When V substituting for Fe (next to 4 Al and 4 Fe) in Fe3Al (space group Fm-3m) (1 in 24) is calculated with TM (remark: doubtful), the DOS near EF (about ±0.4 eV) is 0.945 states/eV per atom, the spin polarization around the Fermi energy is -30.08 %, the net spin magnetization integrated over the cell is 43.23 μB and the largest atomic spin magnetic moment is 2.313 μB.

When AlTi2N (space group R3m) is calculated with hybrid DFT (HSE06), the DOS near EF (about ±0.4 eV) is 0.341 states/eV per atom.

We ran LAK on Rh2AuIn (space group P4/mmm) and found that its DOS near EF (about ±0.4 eV) is 0.812 states/eV per atom.

We ran r2SCAN+D3(BJ)-ATM on AlV2N (space group P6_3/mmc) and found that its DOS near EF (about ±0.4 eV) is 0.684 states/eV per atom.